C2H4 adsorbed on α-cristobalite SiO2(101) with a mixed termination of 2.4 trimethylsiloxy and 2.4 OH nm⁻², coverage 0.61 per nm², intact
functional: RPBE-D3//r²SCAN+rVV10
remark: not checked against measurements; one of several forms of this termination
adsorption energy E_ads (negative = exothermic): -0.32 eV

a-InGaZnO4, In atom (bonded to 5 O; to 6 O without the defect; 3.77 Å from the defect) at interstitial H (charge -1; as H on metal; nearest metals Zn at 1.6 Å, Ga at 1.8 Å, Ga at 2.7 Å, In at 3.1 Å and Ga at 3.3 Å)
functional: r²SCAN
remark: not checked against measurements; a learned potential made the glass; usually not the lowest form at this charge; without the cell's charged background, about 0.2 eV higher per unit of positive charge; with the core hole its sign may differ
initial-state contribution to the In 1s binding energy shift from the average over In atoms in the defect-free film: 0.02 eV
initial-state In 1s core-level binding energy shift relative to the same atom in the defect-free structure: -0.41 eV

H-elimination step cyclo[CCCHCHCHCH]* → cyclo[CCCCHCHCH]* + H* on an Ir(211) slab
functional: RPBE//rev-vdW-DF2
remark: not checked against measurements
reaction energy relative to isolated adsorbed species, without coadsorbate interactions: -0.19 eV

orthorhombic Pca2₁ HfO2, (011) film at +3% biaxial strain
functional: r²SCAN
remark: not checked against measurements
direction-averaged clamped-strain static permittivity: 26.8
clamped out-of-plane dielectric constant of the film (static): 25.6
mean electronic dielectric constant: 4.67
long-axis (a) static dielectric constant, strain-clamped: 20.7
clamped static relative permittivity along b: 29.4
static relative permittivity εr along the polar c-axis at constant strain: 30.3

H-covered Si(001)-2×1, with its top three layers of Ge, reaction H* + H* → H2(g) (recombinative desorption; both atoms leave one Ge atom) with both atoms from the first of two neighbouring top atoms that aren't dimerised (GeH-H and GeH-H), 2.36 nm² cell
functional: ωB97M-V//r²SCAN+rVV10 with a CCSD(T) cluster correction
remark: r2SCAN+rVV10 missed its lab check on barriers
energy barrier: 1.83 eV
ΔE‡_rev (adsorbed products): 0.56 eV

N4 Si3, recoiling N atom, β-Si3N4 structure, off the threefold axes, bonded to 3 Si, 182-atom cell at 0 K, kicked along [-0.03 -0.1 0.13 1], 60° from pointing at a bonded neighbour, on a line that passes 0.3 Å from the Si atom 3.4 Å ahead, one trajectory after a recoil of 56.3 eV
functional: r²SCAN
remark: not checked against measurements
stored defect energy after relaxation: 10.77 eV

neutral Sc atom interacting with a neutral Rh atom in vacuum, lowest electronic state found, relative to the separate atoms
functional: scalar-relativistic CCSD(T)
remark: not checked against measurements
interatomic potential at 0.7 Å: 530.8 eV
interatomic potential at 0.8 Å: 301.0 eV
interatomic potential at 0.9 Å: 175.1 eV
interatomic potential at 1 Å: 103.9 eV
interatomic potential at 1.1 Å: 61.64 eV
interatomic potential at 1.2 Å: 35.48 eV

O_i in amorphous In2O3, at a site where it rests at charge 0 as a peroxide ion, with O bonded to In at 2.22 Å, In at 2.28 Å, In at 2.34 Å, and O bonded to In at 2.15 Å, In at 2.51 Å, Fermi level at the conduction band minimum, against ½O2
functional: r²SCAN
remark: a learned potential made the glass; not checked against measurements, and a related check on crystals missed; a single hole may be bound too weakly; one site in one model
E^f (q = -1): 0.16 eV

gaseous IrOF3⁺, doublet, cation of: trifluorooxoiridium
functional: ωB97X-D3(BJ)
Hirshfeld charge on Ir: 1.12 e
Hirshfeld charge on O: 0.03 e
Hirshfeld charge on each F atom: -0.05 e
Hirshfeld atomic spin population of iridium: 0.51
Hirshfeld atomic spin population of oxygen: 0.37
lowest integrated spin density on a single F atom (Hirshfeld partitioning): 0.04

Si(100)-2×1 slab with one OH on every dimer atom on one side of the row and one H on every dimer atom on the other, reaction O-H* + SiH(NMe2)3 → O-SiH(NMe2)2* + HNMe2 (first ligand exchange), 1.18 nm² cell
functional: r²SCAN+rVV10
remark: its k-points omit Γ, so the gap may be too wide
vacuum-referenced LUMO level of the slab after the step and desorption of any gaseous product: -2.91 eV

the reaction AlCl2* → AlCl* + Cl* on Mo(111)
functional: rev-vdW-DF2
Al-Cl separation at the saddle point for the dissociating bond: 3.71 Å
abs(ν_imag) at the TS, rigid slab: 47 1/cm
q_ads(TS), net Bader charge: -0.43 e
zero-point vibrational energy correction to the forward reaction barrier: -0.01 eV

the reaction RuH(PF2)2(PF3)2* → RuH(PF2)(PF3)2* + PF2* on Ru(0001)
functional: harmonic transition-state theory on optB88-vdW//rev-vdW-DF2
remark: the same calculation in rev-vdW-DF2 missed its lab check on barriers; a bond is so stretched that an adsorbate may be little more than its pieces; the saddle has no imaginary mode on a rigid slab; the path may not begin at the reactant's pose
log₁₀ of the forward rate constant kf (s⁻¹) at 200 °C: 10.8
log₁₀ of the forward rate constant kf (s⁻¹) at 300 °C: 11.1
log₁₀ of the forward rate constant kf (s⁻¹) at 400 °C: 11.3

the aqueous equilibrium [Hg(OH)(H2O)2]⁺ ⇌ [Hg(OH)2(H2O)] + H⁺
functional: ωB97M-V/C-PCM//B3LYP-D4 with no outer waters and a literature proton hydration energy
remark: the same calculation in ωB97M-V/SMD missed its lab check
pKa (25 °C): -6.7

reaction RuOCl2⁺(g) → RuOCl(g) + Cl⁺(g)
functional: ωB97M-V//ωB97X-D3(BJ)
remark: not checked against measurements; a ground state's spin is unsure
dissociation energy at 0 K: 6.47 eV

2H-WS2:Ta (P63/mmc, 12.5% W-site substitution, [Ta] = 2.3×10²¹ cm⁻³), bulk layered crystal, periodic array of neutral dopants, at the undoped r2SCAN+rVV10 lattice, no spin-orbit coupling
functional: HSE06 on r²SCAN+rVV10 geometries
remark: this method missed its lab check
c-axis optical mass m*_opt (undoped host, rigid bands, same hole concentration): 1.11 m0
optical (conductivity) effective mass of holes normal to the c axis (undoped host, RBA, same carrier density): 0.677 m0

amorphous In-Ga-Zn oxide (In:Ga:Zn = 2:2:1), Zn atom (bonded to 4 O; 2.55 Å from the defect) at interstitial H (charge -1; as a hydroxyl; nearest metals Zn at 2.4 Å, Zn at 2.5 Å, In at 2.8 Å, In at 2.9 Å and In at 2.9 Å)
functional: HSE06 on r²SCAN geometries
remark: such values missed their lab check; a learned potential made the glass; metals trap two of the electrons, and in HSE06 such forms are almost never as stable as charge +1; includes a lasting rearrangement of the glass
⁶⁷Zn quadrupolar coupling constant C_Q: 34.4 MHz

cation-anion co-doped m-Hf0.5Zr0.5O2 (P21/c), La on 6.25% of cation sites, F on 3.12% of anion sites, stress-free, one quasi-random Hf15Zr15La2O62F2 cell
functional: r²SCAN+rVV10
remark: not checked against measurements
mean electronic dielectric constant: 4.65

gaseous AlBr3(NHMe2), name: tribromo(dimethylamine)aluminium
functional: B2GP-PLYP-D3(BJ)//ωB97X-D3(BJ)
remark: not checked against measurements
vertical ionization energy: 9.83 eV
adiabatic ionization energy: 9.29 eV
EA_adiab: -0.01 eV
vertical electron detachment energy of the anion: 1.74 eV

(0001)-oriented α-Al2O3 with its surface hydroxylated to 15.3 bridging OH per nm², Al atom (in AlCl2; bonded to 2 Cl, and to 3 O of the surface) of the adsorbed product of the step O-H* + AlCl3 → O-AlCl2* + HCl, coverage 0.73 per nm²
functional: HSE06 ΔSCF on r²SCAN+rVV10 geometries
remark: its lab check passed, but had no case like this; its calibration, in a metal, may not carry over; the product may have lower forms
binding energy Eb of the aluminum 2p3/2 level with respect to the vacuum level of the surface without adsorbates (calibrated to one measured line): 78.61 eV